DFT results

When a substitutional bismuth impurity at the silver site (Bi_Ag) in PtAg3 (No. 221) (1 in 24) is calculated with HSE06 hybrid DFT, the ΔE_sub is -0.40 eV. When Rb substituting for K in K3Ir2O6 (R-3) (1 in 12) is calculated with DFT-LDA (remark: doubtful: it includes the strain energy of another functional's geometry), the ΔE_sub is 0.13 eV.